HSE06@PBE run on rutile MgF2 (P42/mnm), -1% biaxial strain in the (001) plane finished: calculated smallest direct gap = 9.405 eV [experimental value: unstrained MgF2 (P42/mnm): optical gap 11.8 eV (single crystal, approximate one-photon absorption edge)]